Calculated properties

Within PET-OMat-S (machine-learned potential), the (010) ordered Sn0.25Ge0.75Se0.75Te0.25 surface (space group Cm, no. 8) (10.1 Å thick film) is found to have a surface energy of 0.3 J/m^2.
Within EAM (force field), the (110) WFe2Al surface (space group P4/mmm, no. 123) (4.0 Å thick film) is found to have a surface energy of 2.0 J/m^2.
The (010) face of lithium azide (LiN3) (8.2 Å thick film) was studied in r2SCAN meta-GGA, where its surface energy equals 0.3 J/m^2.
Within PET-OMat-S (machine-learned potential), the (11-20) Mg2YPd4Al surface (space group R-3m, no. 166) (6.8 Å thick film) is found to have a surface energy of 1.0 J/m^2.
the (11-20) BaSbAs surface (space group P3m1, no. 156) (7.2 Å thick film) was studied in HSE06 hybrid DFT (remark: doubtful: it includes the strain energy of another functional's geometry), where its surface energy equals 0.3 J/m^2.
Within DFT (PBEsol), the (100) surface of TaMo (space group C2/m) (15.9 Å film) is found to have a surface energy of 3.2 J/m^2.
Within r2SCAN meta-GGA, the (10-10) surface of CoCuSn6 (space group R-3) (7.0 Å film) is found to have a surface energy of 0.3 J/m^2.
Within DFT (PBEsol), the (100) surface of PbSbO2I (space group Cmcm) (5.7 Å film) is found to have a surface energy of 0.4 J/m^2.
The (001) surface of BaSnF6 (space group Fm-3m) (13.6 Å film) was studied in LAK (remark: doubtful: it includes the strain energy of another functional's geometry), where its surface energy equals 0.3 J/m^2.
The (100) surface of Ta2Si (space group Pnma) (13.4 Å film) was studied in MS-PBEl (remark: doubtful: it includes the strain energy of another functional's geometry), where its surface energy equals 3.3 J/m^2.
the (11-20) CuFeSb surface (space group R3m, no. 160) (8.1 Å thick film) was studied in HSE06 hybrid DFT (remark: doubtful: it includes the strain energy of another functional's geometry), where its surface energy equals 0.9 J/m^2.
Within r2SCAN meta-GGA, the (100) surface of Ta5Pd (space group Cmmm) (6.9 Å film) is found to have a surface energy of 2.4 J/m^2.
the (001) perovskite YScO3 surface (8.1 Å thick film) was studied in DFT (PBEsol), where its surface energy equals 1.4 J/m^2.
Within MACE-MPA-0 (machine-learned potential), the (110) PtCu2Al surface (space group F-43m, no. 216) (6.3 Å thick film) is found to have a surface energy of 1.3 J/m^2.
the (010) PdIn2 surface (space group Fddd, no. 70) (12.3 Å thick film) was studied in HSE06 hybrid DFT (remark: doubtful: it includes the strain energy of another functional's geometry), where its surface energy equals 0.8 J/m^2.
Within r2SCAN+SOC, the (101) ordered LaGa0.8Al0.2 surface (space group P4/mmm, no. 123) (14.6 Å thick film) (remark: doubtful: it includes the strain energy of another functional's geometry) is found to have a surface energy of 1.1 J/m^2.